With HSE06 on r²SCAN+rVV10 geometries, we obtain for zinc blende ZnO with Mg on 41.7% of the cation sites (stress-free, one quasi-random Zn28Mg20O48 cell) (remark: not checked against measurements) a VBM relative to wurtzite, aligned at the anions of -0.01 eV and an E_CBM − E_CBM(wurtzite), aligned at the anions of -0.11 eV.
Calculations on a free-standing 0.23 nm thick (111) film of TiAl in #123 (1 monolayer, Miller indices based on the 4-atom cell) with r²SCAN (remark: magnetic here, unlike the bulk, perhaps spuriously) yield a max. site magnetic moment of 1.44 μB, a minimum local magnetic moment (negative if antiparallel to the largest) of 0.00 μB and a net magnetic moment per 2-atom cell (sum of atomic moments) of 1.44 μB.
Calculations on the reaction O-H* + RuCp2 → O-Ru(C5H5)* + CpH (RuCp2 = bis(cyclopentadienyl)ruthenium) on hydroxylated m-ZrO2(-111) with 4.5 × 10¹⁴ bridging OH/cm² (10 Pa gas pressure, 1.33 nm² cell) with transition-state theory on HSE06-D3(BJ)//r²SCAN+rVV10 (remark: r2SCAN+rVV10 missed its lab check on sticking probabilities; an upper limit) yield a log10 of the net turnover frequency in s⁻¹ at 150 °C, neglecting competing reactions of -15.0, a log10 of the net turnover frequency in s⁻¹ at 250 °C, neglecting competing reactions of -12.2, a log10 of the net turnover frequency in s⁻¹ at 350 °C, neglecting competing reactions of -10.3 and a log10 of the net turnover frequency in s⁻¹ at 450 °C, neglecting competing reactions of -8.9.
With LDA, we obtain for Hf0.5Zr0.5O2 in the tetragonal P42/nmc phase with 3.12% titanium substitution on the cation sublattice (fully relaxed Zr16Hf15TiO64 supercell, one special quasi-random structure) (remark: the same calculation in r2SCAN+rVV10 missed its lab check; functionals disagree widely) a one third of the trace of the static dielectric tensor at fixed strain of 45.3, an ε_min^S (static, smallest principal value) of 20.2, a middle principal static relative permittivity at fixed strain of 56.7 and an ε_max^S (static, largest principal value) of 59.0.
Calculations on gaseous SnCl4(py) (py: pyridine) with PBE0-D3(BJ) yield a shortest Sn-Cl bond length (center to ligand) of 2.331 Å, a maximum centre–ligand Sn–Cl bond distance of 2.343 Å, a Sn-N bond length (central atom to ligand) of 2.362 Å, an intrinsic atomic orbital charge on the central Sn of 1.29 e and a Bader partial charge on the Sn centre of 2.12 e.
Calculations on carbon-doped InP (F-43m) with a dopant concentration of 7.3×10²⁰ atoms/cm³ (3.7% of the phosphorus replaced) (periodically arranged neutral impurities, cell dimensions from r2SCAN+rVV10 for the undoped crystal, no spin-orbit interaction) with r²SCAN (remark: not checked against measurements) yield an E_V − E_F (undoped host with the same number of holes in jellium) of 0.195 eV.
Calculations on the polar Pca2₁ phase of ZrO2 with 6.25 cat.% Y and 6.25 cat.% Ta ((001) film, 0% biaxial strain, Zr28Y2Ta2O64 SQS cell, homogeneous polarization switching via Pbcm with O crossing the cation planes) with GGA-PBEsol (remark: the same calculation in r2SCAN+rVV10 missed its lab check; real films switch at far lower fields) yield an E_c (intrinsic, max. path slope, forward) of 14.9 MV/cm and an E_c,int from the path's maximum slope, backward direction of 15.1 MV/cm.
With scalar-relativistic r²SCAN, we obtain for a single gas-phase pair of neutral Cs and Os atoms (lowest-lying state found, unrestricted orbitals) a mean-square total spin ⟨S²⟩ at a distance of 2.6 Å of 3.79.
With r²SCAN ΔSCF on r²SCAN+rVV10 geometries, we obtain for a Hf atom (in C7H13HfN2; bonded to 2 N and 5 C, and to O of the surface) of the adsorbed product of the step O-Hf(C5H5)(NMe2)2* + NH3 → O-Hf(C5H5)(NH2)(NMe2)* + HNMe2 (earlier: HfCp(NMe2)3 binds at O-H and loses NMe2 as HNMe2) on α-cristobalite SiO2(101) with 4.9 single silanols per nm² (coverage 0.61 per nm²) (remark: not checked against measurements; the product may have lower forms; less sure for a transition metal in a compound) a core-level shift (CLS) of Hf 4f7/2 referenced to Hf with 3 N and 5 C bonded neighbors in the isolated HfCp(NMe2)3 molecule of 1.28 eV, an initial-state part of the Hf 4f7/2 shift (relative to Hf bonded to 3 N and 5 C in gaseous HfCp(NMe2)3) of 1.57 eV and a final-state (screening) part of the Hf 4f7/2 shift (relative to Hf bonded to 3 N and 5 C in gaseous HfCp(NMe2)3) of -0.29 eV.
With ωB97M-V/SMD//B3LYP-D4, we obtain for the third transition state in the aqueous cleavage of the P-O bond of PO(OH)2-OPO(OH)2 (a cluster model of phosphosilicate glass) by HF2⁻ (3 further explicit waters, etchant at 1 mol/L, associative path; at this point: P-O breaks and 3 H transfers) a Wiberg bond index of the P–O bond to the leaving group of 0.46, an IAO charge on the central P atom of 2.26 e and a leaving-oxygen IAO charge of -1.00 e.
With r²SCAN+rVV10, we obtain for a freestanding (001)-oriented HfO2 thin film 8 cation layers thick, cut from the ferroelectric orthorhombic Pca2_1 phase (polar axis [001], coverage of 2 H2O per 26 Å² on each face, with 1 H⁺ per 26 Å² shifted from the positive face to the negative face) (remark: not checked against measurements) a mean bond distance from O to its 2 nearest-neighbor cations at the surface the polarization points toward of 2.01 Å, an average Bader charge on O atoms bonded to 2 cations at the positively polarized surface of -1.30 e, an avg. OH–cation bond length (CN 2, positive polar face) of 2.16 Å and a mean Bader charge on OH bonded to 2 cations at the positive polar face of -0.68 e.
Calculations on a surface Mo atom (bonded to 2 O and 10 Mo, and to O and C of the adsorbate; 1.0 Å below the adsorbate-free surface's top heavy atom) beside intact adsorbed Mo(CO)6 on half-monolayer (2×1) phase of O in triply coordinated sites on Mo(110) (adsorbed at a surface density of 0.89 × 10¹⁴ per cm²) with RPBE ΔSCF on r²SCAN+rVV10 geometries (remark: its lab check passed, but had no case like this; at best metastable, as a reacted form is lower) yield a binding energy of the Mo 3d5/2 photoemission line (zero at the Fermi level, calibrated using one measured line) of 228.35 eV and a Mo 3d5/2 CLS relative to the substrate component of 0.45 eV.
Calculations on a free-standing (101) film of 6 cation layers cut from tetragonal (P42/nmc) Hf0.5Zr0.5O2 (indexed on a 3.6 × 3.6 × 5.2 Å cell, Hf and Zr in alternate planes, 1×2 cell, bare) with r²SCAN+rVV10 (remark: not checked against measurements) yield an ECN of cation layer 1 from the higher-vacuum-level face of 5.8, an ECN of cation layer 2 from the higher-vacuum-level face of 6.9, an ECN of cation layer 3 from the higher-vacuum-level face of 6.8, an ECN of cation layer 4 from the higher-vacuum-level face of 6.7, an ECN of cation layer 5 from the higher-vacuum-level face of 6.8 and an ECN of cation layer 6 from the higher-vacuum-level face of 5.7.
With binary-encounter-Bethe (BEB) theory on Hartree-Fock orbitals with an ωB97M-V threshold, we obtain for gaseous SeBr(NH2) (name: amidobromoselenium) (remark: not checked against measurements) a σ_ion (total, electron impact, 10 eV) of 0.237 Å², a σ_ion (total, electron impact, 12 eV) of 0.839 Å², a σ_ion (total, electron impact, 15 eV) of 2.46 Å², a σ_ion (total, electron impact, 20 eV) of 4.94 Å², a σ_ion (total, electron impact, 30 eV) of 8.04 Å² and a σ_ion (total, electron impact, 50 eV) of 10.3 Å².
Calculations on the HF-induced splitting of the Si–N bond in a water-solvated silicon nitride cluster (Si(NH2)(OH)2-NH2) (3 extra explicit H2O, [etchant] = 1 M, associative pathway) with ωB97M-V/SMD//B3LYP-D4 (remark: this method missed its lab check; the change with temperature is unreliable; ωB97M-V's Si-N barriers are far below those from measured etch rates) yield a largest free energy barrier at 80 °C measured from the reactants or any preceding minimum of 24.2 kJ/mol and a lg(k/s⁻¹) per bond from Eyring theory at 80 °C and c(etchant) = 1 mol/L of 9.3.
With r²SCAN-D4/SMD//B3LYP-D4, we obtain for aq. HO2⁻ oxidation of GeH2(OH)-SiH3 (Ge-Si bond, cluster model for SiGe) (microsolvated by 3 additional H2O, c(etchant) = 1 mol/L, oxidation in multiple steps) (remark: this method missed its lab check) a Gibbs free energy of association of the separated reactants into the reactant complex at 25 °C of 3.6 kJ/mol, a Gibbs energy of activation for TS1 measured from the separated reactants (Si-O formation and H transfer, 25 °C) of 20.2 kJ/mol, a relative Gibbs energy of the intermediate (bond unbroken, 25 °C, separated reactants = 0) of 4.9 kJ/mol, a Gibbs energy of the second transition state relative to the separated reactants (Ge-O forms, Ge-Si breaks and O-O breaks, 25 °C) of 4.8 kJ/mol and a ΔG of the product complex vs. separated reactants (25 °C) of -451.2 kJ/mol.
Calculations on an O atom (bonded to 2 Ga and 1 Zn; 3.50 Å from the defect) at an O vacancy holding two H (charge 0; as two H on metals; the missing O was bonded to 3 In and 1 Ga; nearest metals Ga at 1.9 Å, In at 2.3 Å, In at 2.4 Å, In at 2.8 Å and In at 3.6 Å) in amorphous InGaZnO4 of low density (5.53 g/cm³) with r²SCAN (remark: not checked against measurements; a learned potential made the glass; includes a lasting rearrangement of the glass; with the core hole its sign may differ) yield an initial-state O 1s core-level shift (CLS) from the mean O binding energy in the defect-free film of 0.20 eV and a defect-induced initial-state shift in the O 1s binding energy of the same atom of -0.07 eV.
Calculations on Cl⁺ fragment ion production via e⁻ + TaCl3Br → TaCl2Br + Cl⁺ + 2e⁻ in the gas phase with B2GP-PLYP-D3(BJ)//ωB97X-D3(BJ) (remark: not checked against measurements; a ground state's spin is unsure) yield a minimum energy thermochemically required for the reaction at 0 K of 17.42 eV.
With RPBE//rev-vdW-DF2, we obtain for CH3NC(CH3)NC(ads) on Ni(111) (remark: the same calculation in rev-vdW-DF2 missed its lab check) a formation energy E_f with respect to gaseous CH4, NH3 and H2 of 6.04 eV.
With HSE06 at r²SCAN's lattice, we obtain for H_{i}–V_{Si} in Si (defect charge -1, point group C3v) (remark: the ground state's spin is unsure) a d(H–Si) at the defect (64-atom host supercell, 1 k-point) of 1.496 Å.
With HSE, we obtain for interstitial H near the interface of SiO2 on Si0.75Ge0.25(110) strained to Si (depth 0.6 Å in Si0.75Ge0.25 (interface 2), 2-fold Si coordination for q = +1, 1-fold for q = -1) (remark: one site in one model; this method missed its lab check) an ε(+1/-1) − E_VBM, Si0.75Ge0.25 of 0.45 eV, an E_C − E_t (+1/-1, Si0.75Ge0.25) of 0.44 eV, a (+1/-1) charge transition level above the VBM of amorphous SiO2 of 4.32 eV and a (+1/-1) charge transition level below the CBM of amorphous SiO2 of 3.15 eV.
Calculations on the As_{In} defect in CuAu-I ordered InGaAs2 in #115 (ordered phase of the alloy, minimum-energy defect configuration at each q) with r²SCAN (remark: not checked against measurements) yield a minimum eigenvalue of the elastic dipole tensor P(q = +2), electron chemical potential at the VBM (positive for a defect that expands the host) of -5.1 eV, a middle eigenvalue of the elastic dipole tensor, charge state +2, E_F at the valence band maximum (positive for lattice expansion) of 1.4 eV and a P_1 in the +2 charge state for E_F = E_v (elastic dipole principal values ordered P_1 ≥ P_2 ≥ P_3, positive for dilatation of the crystal) of 1.4 eV.
Calculations on an isolated Rh adatom at an Ta-alloyed A-type step edge on Rh(111) (Ta in alternate edge sites) with transition-state theory on RPBE with PBEsol's prefactor (remark: the same calculation in r2SCAN+rVV10 missed its lab check on barriers; the added element's arrangement is assumed) yield a k_hop,down per path (T = 25 °C) of 13000 s⁻¹, a k_hop,down per path (T = 100 °C) of 600000 s⁻¹, a k_hop,down per path (T = 250 °C) of 4.7e+07 s⁻¹ and a k_hop,down per path (T = 400 °C) of 5.3e+08 s⁻¹.
With transition-state theory on optB88-vdW//r²SCAN+rVV10, we obtain for the reaction N-H* + MoO2Br2 → N-MoO2Br* + HBr on AlN(0001), with NH2 on three in four of the top Al atoms and NH3 on the rest (1.00 nm² cell, gas at 10 Pa) (remark: r2SCAN+rVV10 missed its lab check on sticking probabilities; includes a surface proton's move; the adsorbed by-product has given its proton to another atom; the polar slab has an unscreened field) a log10 of the net turnover frequency in s⁻¹ at 150 °C, neglecting competing reactions of 0.4, a log10 of the net turnover frequency in s⁻¹ at 250 °C, neglecting competing reactions of 0.2, a log10 of the net turnover frequency in s⁻¹ at 350 °C, neglecting competing reactions of 0.0 and a log10 of the net turnover frequency in s⁻¹ at 450 °C, neglecting competing reactions of -0.1.
With r²SCAN with HSE06 band edges, we obtain for the N_{O} defect in corundum (Al2O3) (remark: an unsure finite-size correction; the host's gap may be too narrow; this method missed its lab check) a (+4/+5) charge transition level above the VBM of 1.06 eV and a (+4/+5) charge transition level below the CBM of 7.05 eV.
With HSE06 (partly with r²SCAN force constants) + T-matrix and Boltzmann transport, we obtain for the H_{P} defect in GaP (q = 0, H displaced into an interstitial–vacancy-like geometry, n_def = 1 × 10²⁰ cm⁻³) (remark: the same calculation in r2SCAN missed its lab check) a mean phonon-defect scattering rate τ⁻¹ at a frequency of 0.5 THz of 0.041 ns⁻¹, a mean phonon-defect scattering rate τ⁻¹ at a frequency of 1 THz of 0.80 ns⁻¹, a mean phonon-defect scattering rate τ⁻¹ at a frequency of 1.5 THz of 6.7 ns⁻¹, a mean phonon-defect scattering rate τ⁻¹ at a frequency of 2 THz of 75 ns⁻¹ and a mean phonon-defect scattering rate τ⁻¹ at a frequency of 3 THz of 75 ns⁻¹.
With r²SCAN+rVV10 with PBEsol's Born charges and ε∞, we obtain for perovskite-type SrTiO3 in which lanthanum replaces 4 of the strontium atoms and scandium replaces 4 of the titanium atoms in 8 formula units (1 SQS cell, unstressed, sp. gr. P1, a_pc ≤ b_pc ≤ c_pc, monodomain, 0 K, const. strain) (remark: this method missed its lab check; the cell is polar, so this may be a frozen ferroelectric's response; omits the quantum motion that keeps real SrTiO3 non-polar) a lowest principal static k-value of 46.8, an intermediate principal value of the static permittivity tensor of 46.9 and a largest principal static dielectric constant of 60.2.
Calculations on an individual molybdenum adatom on a two-monolayer pseudomorphic palladium film on Ru(0001) with r²SCAN+rVV10 (remark: functionals disagree on its spin; the added element's arrangement is assumed) yield a shortest distance to an Pd atom at the most stable adsorption site of 2.48 Å, a h_ad at the global-minimum site (zero at the clean surface's outermost atom) of 1.89 Å, a Bader charge q in the most favorable site of 0.77 e, a magnitude of the adatom's Hirshfeld magnetic moment (spin only) at the lowest-energy site of 3.07 μB and a hcp versus fcc hollow energy difference, hcp minus fcc of -0.018 eV.
With HSE06 on r²SCAN geometries, we obtain for an O atom (neighbours Zn at 1.90 Å (which has 4 O), Zn at 2.01 Å (4 O), Zn at 2.06 Å (5 O), In at 2.14 Å (5 O); 5.07 Å from the defect) at interstitial H (charge 0; as H on metal; nearest metals Zn at 1.7 Å, Zn at 1.7 Å, Zn at 2.8 Å, Zn at 3.0 Å and Zn at 3.1 Å) in amorphous phase of In-Ga-Zn-O with 1:3:6 cation stoichiometry (remark: a learned potential made the glass; the structure isn't a minimum in HSE06; this form is never the stable one in HSE06) a Fermi contact coupling A_iso of ¹⁷O of -8.5 MHz, a smallest-magnitude ¹⁷O A-tensor principal component of 6.9 MHz, a ¹⁷O hyperfine tensor eigenvalue of second-largest magnitude of 7.1 MHz and a ¹⁷O hyperfine principal value (largest in magnitude) of -39.6 MHz.
With CCSD(T)//ωB97X-D3(BJ), we obtain for the gas-phase abstraction Zn(C2H5)2 + OH → Zn(C2H4)(C2H5) + H2O (remark: the same calculation in ωB97M-V missed its lab check on activation energies; its basis overbinds saddles with such heavy atoms, so the barrier is probably too low) a ΔH‡ (298 K, doublet path, vs. separated reactants) of -88.8 kJ/mol.
Calculations on the unimolecular decomposition of the free CClBr2 cation to Br + CClBr⁺ with ωB97M-V//ωB97X-D3(BJ) (remark: not checked against measurements) yield a fragmentation energy at 0 K of 3.30 eV.
With transition-state theory on rev-vdW-DF2//r²SCAN+rVV10, we obtain for the reaction Ru(tmm)(CO)3 → Ru(tmm)(CO)2* + CO (Ru(tmm)(CO)3 = tricarbonyl(trimethylenemethane)ruthenium) on 4H-SiC(0001), with one OH on each top Si atom (0.98 nm² cell, gas at 10 Pa) (remark: this method missed its lab check on sticking probabilities; a higher saddle may lie on the way; on the hexagonally stacked one of this polytype's two terraces) a log10 of the net turnover frequency in s⁻¹ at 150 °C, neglecting competing reactions of -18.3, a log10 of the net turnover frequency in s⁻¹ at 250 °C, neglecting competing reactions of -14.8, a log10 of the net turnover frequency in s⁻¹ at 350 °C, neglecting competing reactions of -12.4 and a log10 of the net turnover frequency in s⁻¹ at 450 °C, neglecting competing reactions of -10.6.